With PBE0-D3(BJ)/SMD//B3LYP-D4, we obtain for the breaking of the Si-Ge bond in a cluster model of SiGe, SiH₂(GeH₃)-GeH₃, on reaction with OH⁻ in the aqueous phase (no further explicit waters, etchant at 1 mol/L, an alternative to the lowest path found, direct path with no adduct) (remark: this method missed its lab check; with so few waters the barrier may be far off; ωB97M-V's barriers for Ge and SiGe are far above those from measured etch rates) a Gibbs energy barrier at 25 °C (largest rise from the reactants or any minimum reached first) of 35.0 kJ/mol.